We ran harmonic transition-state theory on r2SCAN+rVV10//rev-vdW-DF2 on the elementary step CH3CH2I* → C2H5* + I* on CO-covered Rh(111) with 9.9 preadsorbed CO per nm² (surface cell area 1.01 nm²) (remark: the same calculation in rev-vdW-DF2 missed its lab check on clean surfaces' barriers; the slab's lower magnetic state isn't used) and found that its log10 kf(200 °C) in s⁻¹ is 3.4, its log10 kf(300 °C) in s⁻¹ is 5.0, its log10 kf(400 °C) in s⁻¹ is 6.1 and its log₁₀(k_−1/s⁻¹), reverse step, per site with θ = 1 for each reacting adsorbate, T = 300 °C is 2.5.
We ran harmonic transition-state theory on optB88-vdW//rev-vdW-DF2 on CH3CH(CH3)OH* → CH3CH(CH2)OH* + H* on Ru(0001) already carrying 5.9 × 10¹⁴ Cl adatoms/cm² (surface cell area 1.02 nm²) (remark: the same calculation in rev-vdW-DF2 missed its lab check on clean surfaces' barriers; may be too fast, as any rise to the separated fragments isn't counted) and found that its log10 kf(200 °C) in s⁻¹ is 4.3, its log10 kf(300 °C) in s⁻¹ is 5.6 and its log10 kf(400 °C) in s⁻¹ is 6.5.